Calculated properties

## H at the Σ17(410)[001] STGB in fcc Cu, one solute atom per 0.79 nm²
r2SCAN meta-GGA results
remark: not checked against measurements
free-surface segregation energy of an interstitial solute in bulk copper (Cu), solute at its post-cleavage position without relocation (negative if favourable): -0.67 eV